Simulation summary

[r²SCAN+U] Cu2MnCr3O8 (R-3m): energy of formation = -1.86 eV per atom
[r²SCAN+rVV10] orthorhombic MgSn3Br8 (C222, #21): energy of formation = -0.99 eV per atom
[r2SCAN] Ni3Se4 (P-1): energy of formation = -0.32 eV per atom
[r²SCAN+rVV10] monoclinic Fr4P2S6 (C2/m, #12): energy of formation = -1.04 eV per atom
[r2SCAN] Ca3Ga2GeSi (Imm2): energy of formation = -0.66 eV per atom
[r²SCAN+rVV10] triclinic C2H8N4O4Se (P-1, #2): energy of formation = -0.60 eV per atom
[r2SCAN] rhombohedral YAc(CN2)3 (R3, #146): energy of formation = -0.87 eV per atom
[r2SCAN] K2B12F12·4H2O (P-1): energy of formation = -1.70 eV per atom
[r²SCAN+rVV10] monoclinic K2Ca2USe6 (C2/m, #12): energy of formation = -1.67 eV per atom
[r2SCAN] Ca2La3Ni2 (C2/m): energy of formation = -0.12 eV per atom
[r²SCAN+U] hexagonal FeScO3 (P63/mmc, #194): energy of formation = -2.79 eV per atom
[r²SCAN+U+rVV10] tetragonal Rb2MoOCl5 (I4mm, #107): energy of formation = -1.78 eV per atom
[r2SCAN] monoclinic Cu3Ag (C2/m, #12): energy of formation = 0.09 eV per atom
[r2SCAN] PdCuP (F-43m): energy of formation = -0.23 eV per atom
[r2SCAN] orthorhombic Ca2Ni2Rh (Immm, #71): energy of formation = -0.24 eV per atom
[r2SCAN] orthorhombic Ac3NpO7 (Cmcm, #63): energy of formation = -3.65 eV per atom